First-principles data

[r²SCAN ΔSCF] a-InZnO (In:Zn = 5:1), In atom (with a share of the trapped electrons; neighbours O at 2.06, 2.21, 2.22 and 2.24 Å; nearest metal In at 3.01 Å; 1.94 Å from the defect) at an O vacancy (charge 0; the missing O was bonded to 3 In; nearest metals In at 1.8 Å, In at 1.9 Å, In at 2.4 Å, Zn at 3.0 Å and In at 3.8 Å) (remark: not checked against measurements; a learned potential made the glass): In 3d core-level binding energy shift relative to the In average in the defect-free film = -0.17 eV
[r²SCAN ΔSCF on r²SCAN+rVV10 geometries] α-cristobalite SiO2(101) with 4.9 single silanols per nm², C atom (in C2H3Cl2HfO2; bonded to 3 H and C) of the adsorbed product of the step O-HfCl3* + AcOH → O-HfCl2(OAc)* + HCl (earlier: HfCl4 binds at O-H and loses Cl as HCl), coverage 0.61 per nm² (remark: its lab check passed, but had no case like this; the product may have lower forms): C 1s binding energy (referenced to the vacuum level of the adsorbate-free surface, calibrated to one measured line) = 291.32 eV
[r²SCAN-D4//ωB97X-D3(BJ)] complex of Ta(C2H5)(CH3O)4 with Zn(C2H5)(CH3O) formed when Ta(CH3O)5 and Zn(C2H5)2 exchange ligands in the gas phase, singlet state (remark: not checked against measurements): relative enthalpy at 298 K (vs. separated reactants) = -68.2 kJ/mol
[ωB97X-D3(BJ)] the reactant complex of the gas-phase protolysis MoO2F2 + (CH3)3CNH2 → MoO2((CH3)3CNH)F + HF, singlet: distance between the Mo and F atoms whose bond is broken in the reaction = 1.90 angstrom, Mayer bond order of the Mo–F bond broken in the reaction = 0.72, distance between the H and N atoms whose bond is broken in the reaction = 1.02 angstrom, Mayer bond order of the H–N bond broken in the reaction = 0.95, d(Mo–N) for the bond formed by the reaction = 2.28 angstrom, Mo–N Mayer BO (bond made in the reaction) = 0.45
[rev-vdW-DF2] reaction Cu(P(CH3)3)Cp(g) + [Al(CH3)2Cl]2(g) → Cu(s) + AlCp(g) + Al(CH3)Cl2(g) + P(CH3)3(g) + 3 CH3(g) (remark: this method missed its lab check, putting depositions too far uphill): reaction energy from total electronic energies = 7.21 eV, reaction Gibbs energy at 200 °C with all gaseous species at partial pressures of 1 bar = 4.06 eV, reaction Gibbs energy at 300 °C with all gaseous species at partial pressures of 1 bar = 3.50 eV, reaction Gibbs energy at 400 °C with all gaseous species at partial pressures of 1 bar = 2.94 eV
[r2SCAN] diamond (C), V_C–Mg_C center, total spin moment of 0 μB in the 0 charge state and 1 μB in the -1 charge state, with a metastable structure in the -1 charge state (remark: may be a broken-symmetry spin state): configuration-coordinate difference ΔQ between the q = 0 and q = -1 equilibrium geometries = 0.38 amu^½ Å, maximum atomic displacement between charge states 0 and -1 = 0.04 angstrom
[r2SCAN] tungsten at a Σ3 (112)[1-10] symmetrical tilt grain boundary in face-centered cubic iridium, solute in place of Ir, solute density per area 1.38 nm⁻² (remark: the solute's site lies off the boundary plane): d_min(W-Ir) = 2.65 angstrom, Bader charge of the W solute = 1.35 e, change in grain boundary normal expansion with respect to the clean boundary = 0.01 angstrom
[PBEsol (partly with r²SCAN force constants) + T-matrix and Boltzmann transport] 4H-SiC, K_C, hexagonal C position in the 4H lattice, charge q = +1, 2 unpaired e⁻, free-carrier scattering omitted, directional avg. (remark: the same calculation in r2SCAN missed its lab check on dopants that give free carriers; the defect's scattering is probably a little low; leaves out scattering by the defect's spin or reorientation; rough, as it's largely extrapolated to long waves; from a small supercell, whose images affect the defect strongly; sensitive to a small gap between the defect's levels): κL at 300 K with 1 × 10²¹ defects/cm³ = 47.5 W m-1 K-1
[r²SCAN on r²SCAN+rVV10 geometries] HfO2 (amorphous, 6.7 surface OH per nm²), surface Hf atom (bonded to 5 O; 3.1 Å below the adsorbate-free surface's top heavy atom) beside reacted SiH2 (turned into H3OSi (with OH from the slab, on O)), surface concentration Γ = 0.84 nm⁻² (remark: one small patch, and a learned potential made the glass; other products may be lower): ground-state Bader charge of Hf = 2.32 e
[binary-encounter-Bethe (BEB) theory on G0W0 levels//ωB97X-D3(BJ)] gaseous ZrF3Cl, name: chlorotrifluorozirconium (remark: not checked against measurements): peak value of the total electron ionisation cross-section Q_ion = 10.3 Å², energy of the electron-impact ionisation cross-section maximum = 96 eV
[r2SCAN] Ge (Fd-3m), interstitial F at the 90° Shockley partial, Burgers vector 1/6⟨112⟩, line along ⟨110⟩, glide plane (111), core structure: glide set, with the single-period reconstruction, one defect per 16.1 Å of line (remark: this method missed its lab check in Si; the clean core has a lower form, which was corrected for): Eb to the dislocation (q = -1, Eb > 0 attractive) = 0.66 eV
[B2GP-PLYP-D3(BJ)//ωB97X-D3(BJ)] gaseous TaCl4(hfac), name: tetrachloro(hexafluoroacetylacetonato)tantalum (remark: not checked against measurements): VIE = 10.53 eV, AIE = 9.94 eV, vertical electron affinity EA_v = 2.79 eV, EA_ad = 3.29 eV, anion vertical detachment energy = 3.88 eV
[rev-vdW-DF2//r²SCAN+rVV10] α-PdCl2 (110) surface, reaction Pd(N2H4)2* + 2 Cl* → Pd vacancy + PdCl2(N2H4)2(g) at a top Pd atom (originally bonded to 4 Cl), 1.55 nm² surface cell (remark: not checked against measurements): ΔE_des of the etch product = 3.24 eV
[optB88-vdW on rev-vdW-DF2 geometries] bare TiN(100), ordered monolayer of the thiol C11H22S (R-SH → RS* + ½ H2, R = undec-10-enyl) (remark: not checked against measurements; a small difference, which magnifies errors): differential reaction energy per molecule from 3.20 to 3.74 molecules/nm² (negative = favorable) = -2.2 eV, differential reaction energy per molecule from 3.74 to 4.48 molecules/nm² (negative = favorable) = -2.6 eV
[transition-state theory on RPBE with PBEsol's prefactor] isolated Ni adatom at the B-type step (triangular microfacet) on Rh(111) (remark: the same calculation in r2SCAN+rVV10 missed its lab check on barriers; the prefactor is assumed, and may be tenfold off): step-down rate per path via exchange with a step-edge atom at 25 °C = 19000 s⁻¹, step-down rate per path via exchange with a step-edge atom at 100 °C = 810000 s⁻¹, step-down rate per path via exchange with a step-edge atom at 250 °C = 5.9e+07 s⁻¹, step-down rate per path via exchange with a step-edge atom at 400 °C = 6.3e+08 s⁻¹
[r²SCAN+rVV10 on rescaled PBEsol geometries] Mo (Im-3m), adsorbed atomic Br on the (110) surface, unreconstructed, with the step along [1-11], on the vicinal (5 4 -1) surface with terraces 11.5 Å wide, one Br per 8.1 Å of step (remark: this method missed its lab check): step-edge binding energy Eb (most favourable terrace site to most favourable step site, positive for attraction to the step) = 0.29 eV, change in step line energy upon Br segregation from the terrace to the step edge = -35 meV/Å, log10 enrichment factor of the preferred step site over the preferred terrace site from dilute-limit Boltzmann statistics at 25 °C = 4.8, log10 enrichment factor of the preferred step site over the preferred terrace site from dilute-limit Boltzmann statistics at 200 °C = 3.0, log10 enrichment factor of the preferred step site over the preferred terrace site from dilute-limit Boltzmann statistics at 400 °C = 2.1